- B1 lead(II) selenide, Ru-on-Pb substitution (RuPb), substitution level 1/16: LDA (remark: doubtful: it includes the strain energy of another functional's geometry) substitution energy 3.43 eV
- Rb2SiAs2 [Ibam]: HSE06 calculated widest gap near the Fermi level 1.699 eV, calculated gap between filled and empty levels 1.699 eV